First-principles data

Q: What does at 1064 nm, r²SCAN carried to HSE06's gap by Miller's rule give for orthorhombic Rb2LiPO4 [Cmc21, no. 36]?
A: The largest second-harmonic d coefficient for all-parallel polarisations at a fundamental wavelength of 1064 nm is 0.87 pm/V, the orientationally averaged second-order non-linear coefficient d for a 1064 nm pump is 0.59 pm/V, the phase-matched figure of merit d_eff²/n³ at 1064 nm is 0.00 pm²/V² and the maximum phase-matched d_eff at 1064 nm is 0.00 pm/V.